Computed values

## amorphous Ga2O3, Ga atom (with a share of the trapped electrons; neighbours O at 1.88, 1.88 and 1.97 Å; nearest metal Ga at 2.45 Å; 3.74 Å from the defect) at interstitial H (charge -1; as a hydroxyl; nearest metals Ga at 2.3 Å, Ga at 2.5 Å, Ga at 2.7 Å, Ga at 2.8 Å and Ga at 3.0 Å)
LAK on r2SCAN geometries results
remark: such values missed their lab check; a learned potential made the glass; metals trap two of the electrons; includes a lasting rearrangement of the glass
C_Q(⁷¹Ga): 25.5 MHz
asymmetry parameter η of the electric field gradient tensor: 0.56